Crystal; Case; Functional; Remark; Length of the shortest adsorbate-to-surface Cl-Al bond [Å]; Length of the shortest Cl-H···F H-bond, measured from the adsorbate H atom to the acceptor [Å]; Largest adsorption-induced change in Cl-H bond length [Å]
HCl adsorbed on amorphous Al2O3 (F: 7.2 nm⁻²); associative (non-dissociative) adsorption at 0.90 nm⁻²; r²SCAN+rVV10; "one small patch, and a learned potential made the glass; the surface is metastable, as it has a lower form; a bond of the surface opens"; 2.48; 1.54; 0.080